DFT results

[r2SCAN meta-GGA] RuSi4P4 (space group P1): clamped-ion dielectric permittivity ε(∞) = 13.47, lowest zone-centre optical mode frequency = 202 1/cm, frequency of the highest optical mode at the Γ point (LO–TO splitting included) = 534 1/cm
[r2SCAN meta-GGA] SrPt(CN)2 (space group R-3m): volume = 20.9 Å^3/atom
[r²SCAN+U] Ca2AlCrO5 (space group Ima2): formation energy from the elements = -3.11 eV per atom
[G₀W₀@r²SCAN] monazite-type CaSO4: calculated Eg,dir − Eg (G0W0, no excitonic effects) = 0.00 eV